Simulation summary

r2SCAN meta-GGA gives Ru4Pt3 in Pnma a modulus of rigidity (G) of 116 GPa and a Young's modulus E of 308 GPa.
r2SCAN meta-GGA gives ZrSn(BO3)2 in R-3 a modulus of rigidity (G) of 46 GPa and a Young's modulus E of 121 GPa.
r2SCAN meta-GGA gives Heusler Cu2ZrAl in Fm-3m a calculated electronic band gap of 0.00 eV.
r2SCAN meta-GGA gives Ca2InNb3O10 in P21 a density of 4.64 g/cc, a decomposition energy ΔEd (compound minus competing phases) of 59 meV per atom and an E_coh per atom of 6.29 eV per atom.